crystal; symmetry; case; method; remark; result
Ta3NbW2Ru2; Pmm2, No. 25; neutral ruthenium monovacancy (VRu), vs. pure elements, 32 atoms/cell; DFT (PBEsol); -; defect formation energy 2.60 eV
ReW2Ni12; I4/m, No. 87; -; r2SCAN+rVV10; -; energy of formation -0.06 eV/atom
Sr2HfBiO6; P21/c, No. 14; -; MACE-MPA-0 (machine-learned potential); without LO-TO splitting; top optical phonon 677 cm-1
AgZn2GaO4; I-42m; neutral Ga-on-Ag antisite, 32-atom cell; DFT (PBEsol); -; density of states within about 0.4 eV of the Fermi level 0.060 states/eV per atom
SbAs3Se6; Pmc21, No. 26; -; r2SCAN+D3(BJ); -; "hole mass (harmonic mean over directions) 0.616 m_e; energy of mixing from Sb2Se3 and As2Se3 in the Pnma structure 9.469 meV/atom"
RbAuC2; P4/mmm; (110) surface, 6.3 Å film; DFT (PBEsol); -; electron affinity 2.59 eV
Hf2TlC; P63/mmc, No. 194; -; DFT (PBEsol); -; density of states within about 0.4 eV of the Fermi level 0.281 states/eV per atom
lithium aluminum selenide (LiAlSe2); I-42d, No. 122; neutral aluminum monovacancy (VAl), vs. pure elements, 32 atoms/cell; DFT (PBEsol); -; defect formation energy 4.84 eV